* Ba$_{3}$HfTiSnO$_{9}$ (space group P3m1): r2SCAN meta-GGA cell volume per atom 13.8 Å³ per atom
* SrCaSnO$_{4}$ (space group Pmc2$_{1}$): DFT (PBEsol) average electronic part of the relative permittivity 4.034, orientationally averaged refractive index in the long-wavelength limit 2.009
* Cs$_{3}$Au$_{2}$I (space group Immm), -3% uniaxial strain along [001], other dimensions held: DFT (PBEsol) (remark: without LO-TO splitting) maximum zone-center phonon frequency (no LO-TO splitting) 85 cm-1
* Nb6PtSn (space group Pm-3): DFT (PBEsol) density of electronic states g(E) within roughly 0.2 eV on either side of the Fermi level 1.444 states/eV per atom, modulus of rigidity (Hill average) 68.11 GPa, Young's modulus E in the Hill approximation 183.2 GPa, C11 340.2 GPa, C12 124.4 GPa, C44 49.63 GPa